DFT results

Mg4SnN4 (P-1); HSE06; computed least direct gap: 1.74 eV; computed band gap with spin-orbit coupling: 1.74 eV; computed least direct gap with spin-orbit coupling: 1.74 eV
TlSiF5 (Imm2); HSE06; computed least direct gap: 6.98 eV; computed band gap with spin-orbit coupling: 6.29 eV; computed least direct gap with spin-orbit coupling: 6.73 eV
C10H6N2O4S2 (P21/c); HSE06; computed least direct gap: 1.82 eV; computed band gap with spin-orbit coupling: 1.82 eV
AcN2NbO (No. 99); r2SCAN; computed least direct gap: 0.88 eV; computed band gap with spin-orbit coupling: 0.26 eV
AgAuF4 (No. 15); HSE06; computed least direct gap: 3.18 eV; computed band gap with spin-orbit coupling: 3.24 eV; computed least direct gap with spin-orbit coupling: 3.24 eV
Ag4Mn3O8 (No. 155); r²SCAN+U; computed least direct gap: 1.03 eV
CdHgSeTe (No. 160); GW (G₀W₀@HSE06); computed least direct gap: 0.59 eV; quasiparticle weight at valence top: 0.73; quasiparticle weight at conduction bottom: 0.75
AlCrO6Ti (No. 102); HSE06; computed least direct gap: 1.05 eV
ClCsPaTe2 (No. 11); HSE06; computed least direct gap: 2.33 eV
AgO7Si2Zr (No. 5); r2SCAN; computed least direct gap: 0.89 eV
La3MnO6S3W (No. 176); HSE06; computed least direct gap: 0.82 eV; computed band gap with spin-orbit coupling: 0.80 eV
SrGa2Se4 (Cccm); GW (G₀W₀@r²SCAN); computed least direct gap: 3.44 eV; quasiparticle weight at valence top: 0.78; quasiparticle weight at conduction bottom: 0.80; computed band gap with spin-orbit coupling: 3.31 eV; computed least direct gap with spin-orbit coupling: 3.42 eV